Computed values

B2 HgMg by r²SCAN+rVV10 => enthalpy of formation -0.24 eV atom⁻¹; vs experimental value: formation enthalpy -56.3 kJ/mol for HgMg (298 K, Knudsen effusion mass spectrometry)
zirconium diiodide in Pmn21 by r²SCAN+rVV10 => enthalpy of formation -1.04 eV atom⁻¹; vs experimental value: ZrI2 (phase not stated): formation enthalpy -62 kcal/mol (298 K)
α'-strontium orthosilicate(011) by r²SCAN+rVV10 => surface energy 1.13 J m-2
Ga2Sc5Te2 in Cmce by r2SCAN => atomic volume 22.2 Å^3/atom
VTi2O4 in C2/m, neutral vanadium vacancy, at the V-rich extreme by r²SCAN+U => ΔEf 1.22 eV
Al2BaTe2Se2 in Cccm by r²SCAN+rVV10 => ρ 4.45 g/cm³, ΔE vs. competing phases 21 meV atom⁻¹, energy of cohesion 4.14 eV atom⁻¹
ZrGe2O6 in C2/c by HSE06 => calculated bandgap 5.98 eV
GaZnAsS in R3m by HSE06 => calculated direct gap Eg^dir 1.92 eV, calculated band gap including spin-orbit coupling 1.80 eV
Al28BC21 in R3 by r2SCAN => atomic volume 11.2 Å^3/atom
Zn2Cu4Y in I4/mmm by r²SCAN+rVV10 => atomic volume 14.2 Å^3/atom
HgGeS in P21/m by r²SCAN+rVV10 => atomic volume 24.2 Å^3/atom
carbon in R-3m by r²SCAN+D4 => enthalpy of formation 0.01 eV atom⁻¹; vs experimental value: C (diamond, Fd-3m): formation enthalpy 1.8 kJ/mol (298.15 K, relative to graphite)